Q: What does HSE06@PBE give for TeSe8 [P1, #1]?
A: The computed band gap is 1.48 eV.

Q: What does HSE06 give for a (110) slab of SrCa [P4/mmm, #123] (t_film = 17.3 Å)?
A: The computed band gap is 0.00 eV.